Simulation summary

## LuBiGeWO8 (I-4, No. 82)
r2SCAN results
calculated energy band gap: 2.66 eV

## RhSn4 (P4/mmm, No. 123)
r2SCAN results
ρ: 7.82 g/cm3
cohesive energy of the solid: 3.85 eV atom⁻¹
DOS at E_F: 0.42 per eV per atom

## Hf2Al4C5 (R-3m, No. 166)
r2SCAN results
ρ: 6.71 g/cm3
energy above the lowest-energy combination of other phases: 19 meV per atom
cohesive energy of the solid: 6.45 eV atom⁻¹
DOS at E_F: 0.16 per eV per atom

## ZrPd2Zn (Fm-3m, No. 225)
r2SCAN results
shear modulus μ: 25 GPa
modulus of elasticity in tension: 70 GPa